Simulation summary

InHf4C2As (space group P-6m2)
functional: MACE-MPA-0 (machine-learned potential)
remark: without LO-TO splitting
top optical phonon: 437 cm⁻¹

A15 IrV3, biaxially strained by +2.4% in the (110) plane
functional: LDA
remark: doubtful
density of states within about 0.2 eV of the Fermi level: 0.769 states/eV per atom

Bi2SnHg (space group P4/mmm)
functional: PBEsol
density of states within about 0.4 eV of the Fermi level: 0.564 states/eV per atom

CdZn (space group Pm-3m)
functional: vdW-DF-cx
volume: 17.3 Å³ per atom